{"formula": "a shorted capacitor of polar (Pca21) Hf0.5Zr0.5O2 (001) between Ti-ended TiN(111) electrodes", "case": "8 cation planes thick, ordered alloy, rock-salt TiN strained to fit the film, abrupt single-domain model, polarization counted from cubic fluorite, with 1/6 O added for each outermost cation at its top interface, polarized away from the top interface", "xc": "spin-polarized r2SCAN+rVV10 on geometries relaxed without spin", "remark": "not checked against measurements; the film became distorted at an interface; the reference film became distorted at an interface; includes any change in the interface's reconstruction", "ΔE vs. stoichiometric interface (ref. O2, 0 K, no correction) [eV per O added]": -5.58}
{"formula": "a shorted capacitor of polar (Pca21) Hf0.5Zr0.5O2 (111) between Ru(0001) electrodes", "case": "6 cation planes thick, ordered alloy, hcp Ru strained to fit the film, abrupt single-domain model, polarization counted from cubic fluorite, with 1/4 O added for each outermost cation at its top interface, polarized toward the top interface", "xc": "PBEsol with a finer k-mesh on r2SCAN+rVV10 geometries", "remark": "not checked against measurements; includes any change in the interface's reconstruction", "ΔE vs. stoichiometric interface (ref. O2, 0 K, no correction) [eV per O added]": -3.14}
{"formula": "a shorted capacitor of polar (Pca21) Hf0.5Zr0.5O2 (001) between Mo(110) electrodes", "case": "8 cation planes thick, ordered alloy, bcc Mo strained to fit the film, abrupt single-domain model, polarization counted from cubic fluorite, with 1/6 O added for each outermost cation at its top interface, polarized toward the top interface", "xc": "RPBE on r2SCAN+rVV10 geometries", "remark": "not checked against measurements; includes any change in the interface's reconstruction", "ΔE vs. stoichiometric interface (ref. O2, 0 K, no correction) [eV per O added]": -3.65}
{"formula": "a shorted capacitor of polar (Pca21) Hf0.5Zr0.5O2 (001) between W(110) electrodes", "case": "8 cation planes thick, ordered alloy, bcc W strained to fit the film, abrupt single-domain model, polarization counted from cubic fluorite, with 1/6 O added for each outermost cation at its top interface, polarized away from the top interface", "xc": "PBEsol with a finer k-mesh on r2SCAN+rVV10 geometries", "remark": "not checked against measurements; includes any change in the interface's reconstruction", "ΔE vs. stoichiometric interface (ref. O2, 0 K, no correction) [eV per O added]": -3.84}